Computed values

| Compound | Symmetry | Method | Spin splitting between the valence band edges [eV] | E_CBM(opposite spin) − E_CBM [eV] |
|---|---|---|---|---|
| Fr4Np3Si4O17 | C2/m | r2SCAN+U | 0.37 | 1.45 |